Computed values

Within LAK on r2SCAN geometries, an O atom (bonded to 2 Ga and 1 Zn at 1.84 to 2.06 Å) in amorphous InGaZnO4 with a low mass density of 5.24 g cm⁻³ (sample 8, generated by quenching, no defect introduced) (remark: such values missed their lab check; a learned potential made the glass) is found to have a ¹⁷O quadrupolar coupling constant C_Q of 5.33 MHz.